{"formula": "In2NNi6", "sg": "Fm-3m", "case": "neutral Ni monovacancy (V(Ni)), calculated in a cell of 36 atoms", "xc": "r²SCAN+rVV10", "remark": "doubtful: the average over energy may be far from the value at the Fermi level itself, and can even change the other way", "density of states within about 0.4 eV of the Fermi energy [states/eV per atom]": 0.574}
{"formula": "CaF2-type nickel disilicide", "case": "Mn dopant on a Si site (Mn(Si)), site fraction 1/16", "xc": "HSE", "density of states within about 0.4 eV of the Fermi energy [states/eV per atom]": 0.173, "spin polarization ratio near the Fermi energy [%]": 5.76, "total magnetization of the cell [Bohr magnetons]": 4.616, "maximum spin magnetic moment on a single atom [Bohr magnetons]": 4.057}